First-principles data

MgRh5 in P-62m, hexagonal was studied in DFT-HSE06, where its density of states within about 0.2 eV of the Fermi energy equals 0.593 states/eV per atom, its G_VRH equals 105.3 GPa, its polycrystalline Young's modulus (Hill) equals 272.5 GPa, its stiffness matrix element C11 equals 381.6 GPa, its stiffness matrix element C12 equals 146.1 GPa and its stiffness matrix element C13 equals 128.9 GPa.
Within DFT-r2SCAN, L12 ZrPt3 (-0.75% biaxial strain parallel to (001)) (remark: without LO-TO splitting) is found to have a highest Γ-point phonon frequency of 176 cm^-1.
Within DFT-HSE06, TaNbCo4Al6 in I4/mmm (+1% biaxial strain in the (100) plane, other dimensions held) is found to have a density of states within about 0.4 eV of the Fermi energy of 0.319 states/eV per atom, a strain energy of 3.224 meV/atom and an average in-plane normal stress (+ tensile, − compressive) of 3.984 GPa.
Within DFT (LDA), Fe8Co2InSn in I4/mmm, tetragonal is found to have a magnetization M of 1.78 μ_B/atom.
Within r²SCAN+D4, CdAsO2Cl in P2_1/m, monoclinic is found to have a wavenumber of the lowest-lying optical phonon at the Brillouin zone centre (negative if imaginary) of -214.7 cm^-1, a direction-averaged optical dielectric constant of 4.112 and a static refractive index n(0) averaged over directions of 2.028.
Within DFT-HSE06, PdNiAuIn in Pmmm (-1% biaxial strain in the (001) plane) is found to have a density of states within about 0.2 eV of the Fermi energy of 0.177 states/eV per atom, a strain energy of 1.994 meV/atom and an average in-plane normal stress (+ tensile, − compressive) of -2.164 GPa.
AsTeCl in P6_3mc, hexagonal was studied in DFT (LDA), where its computed E_gap equals 0.96 eV.
Mg4PtCu in I422, tetragonal was studied in DFT-PBEsol, where its wavenumber of the lowest-lying optical phonon at the Brillouin zone centre (negative if imaginary) equals 125.9 cm^-1, its phonon-limited in-plane resistivity ρ_ab at 300 K equals 6.123 micro-ohm cm, its phonon-limited resistivity along the c axis at 300 K equals 10.53 micro-ohm cm, its λ equals 0.226 and its electron mean free path (EMFP) at 300 K equals 18.57 nm.
Within DFT-PBEsol, Ni2CuGa in P4/mmm, tetragonal is found to have a formation energy per atom of -0.30 eV per atom.
Ti4Co7Ni in P2/m (at 20 GPa) was studied in DFT-r2SCAN, where its maximum first-shell Ti–neighbour separation r_max equals 2.790 angstrom and its volume strain ε_V equals -7.274 %.
VW in Fd-3m, cubic was studied in HISS+SOC (remark: without LO-TO splitting), where its highest Γ-point phonon frequency equals 292 cm^-1.
Within r²SCAN+SOC, V3NbRu2 in P4/mmm is found to have a formation energy per atom of -0.24 eV per atom.
Within DFT-HSE06, ZrTe in P-6m2, hexagonal (ε_[11-20] = +1.5%, uniaxial) (remark: without LO-TO splitting) is found to have a highest Γ-point phonon frequency of 212 cm^-1.
Nb2VRh in P4/mmm (+3% biaxial strain in the (001) plane) was studied in DFT-r2SCAN, where its perpendicular strain ε_⊥ along the (001) normal equals -2.705 %.
Within MS-B86bl, Hf2Mo3Pt in R-3m is found to have a volume of 17.5 A^3/atom.
W5Pt in Cmmm, orthorhombic was studied in DFT-PBEsol, where its bulk elastic modulus equals 316 GPa.
Na2PtBr6 in R-3, rhombohedral was studied in DFT (LDA), where its formation energy per atom equals -1.17 eV per atom. Experiment gives Na2PtBr6 (phase not stated) a formation enthalpy of -1.069 eV/atom (298 K).
Within DFT-PBEsol, Cd3Zn4S7 in R3m, rhombohedral is found to have a computed direct gap E_g,dir of 1.273 eV.
VPd5 in Cmmm, orthorhombic was studied in PBEsol+DMFT, where its largest screened d-shell local moment in the paramagnetic phase equals 1.117 Bohr magnetons, its maximum short-time (τ = 0) d-shell moment equals 2.171 Bohr magnetons and its quasiparticle mass enhancement 1/Z equals 1.691.
Within r²SCAN+rVV10, CdHg2In3Sb3S3 in Cm, monoclinic is found to have a volume of 30.3 A^3/atom.
Within DFT-PBEsol, LiAlGe in F-43m is found to have a formation energy per atom of -0.30 eV per atom.
HfIn2Al in I-4m2 was studied in OFR2, where its density of states within about 0.2 eV of the Fermi energy equals 0.327 states/eV per atom and its average Fermi velocity equals 6.800 10⁵ m/s.
Within HSEsol, VHg2 in I4/mmm, tetragonal is found to have a volume of 18.0 A^3/atom.
Nb2RhSi2 in P4/mbm, tetragonal was studied in PET-OMat-S (machine-learned potential), where its wavenumber of the lowest-lying optical phonon at the Brillouin zone centre (negative if imaginary) equals 122.3 cm^-1.